Crystal, Symmetry, Theory, Result
As5GaIn6P2, "R3m, rhombohedral", HSE06, theoretical band gap Eg 0.5 eV
PdPt3Ag2Ga2, I4mm, PBEsol, bulk elastic modulus 182 GPa